ScOBr (Pmmn), sheet, 1 layer by SCAN+rVV10 → ionization potential (IP) 7.62 eV